Calculated properties

## tetragonal NiCoZr2Ge2 (space group P-4m2, tetragonal)
SevenNet-0 (machine-learned potential) results
mixing enthalpy with respect to P4/nmm ZrCoGe and P4/nmm ZrNiGe: 5.975 meV per atom